Calculated properties

CaThF6 [P-6, no. 174] / r²SCAN / magnetic moment per atom: 0.00 μ_B/atom
BaSr5O6 [P4/mmm, no. 123] / r²SCAN / magnetic moment per atom: 0.00 μ_B/atom
CuMn2F6 [C2/m] / r²SCAN / magnetic moment per atom: 1.00 μ_B/atom
K2Te5 [C2/m, no. 12] / r2SCAN+rVV10 / magnetic moment per atom: 0.00 μ_B/atom